{"compound": "amorphous oxide of In and Zn in the atomic ratio 1:1", "system": "Zn atom (bonded to 4 O; to 5 O without the defect; 2.62 Å from the defect) at interstitial H (charge -1; as a hydroxyl; nearest metals Zn at 2.5 Å, Zn at 2.6 Å, Zn at 2.7 Å, In at 2.8 Å and Zn at 3.0 Å)", "method": "DFT (r2SCAN)", "remark": "such values missed their lab check; a learned potential made the glass; it may ionize in a larger cell; metals trap two of the electrons, and in HSE06 such forms are almost never as stable as charge +1; includes a lasting rearrangement of the glass", "⁶⁷Zn quadrupole coupling C_Q (eQV_zz/h) [MHz]": 35.6, "quadrupolar asymmetry parameter ηQ": 0.83}
{"compound": "reaction Rh(acac)(cod)(g) + 11 (CH3)2NNH2(g) → Rh(s) + 11 CH3NCH2(g) + 11 HCN(g) + 2 CO(g) + 41/2 H2(g)", "system": "acac: acetylacetonate, cod: 1,5-cyclooctadiene", "method": "ωB97M-V with measured sublimation enthalpies", "remark": "this method missed its lab check", "reaction enthalpy ΔH at T = 298 K [eV]": 17.36}
{"compound": "Mo(110) with adsorbed MoO₂(C₂H₅)Br", "method": "rev-vdW-DF2", "intramolecular C–C bond length of the adsorbed species [Å]": 1.53, "adsorbate C–H bond length [Å]": 1.14, "d_max(Mo-O) within the adsorbate [Å]": 2.27}
{"compound": "gaseous BH(OH)⁺", "system": "singlet, cation of: hydrido(hydroxo)boron", "method": "ωB97X-D3(BJ)", "B partial atomic charge (Hirshfeld) [e]": 0.66, "Hirshfeld net atomic charge of the lone H substituent at the central B [e]": 0.10, "Hirshfeld charge on the OH ligand [e]": 0.24}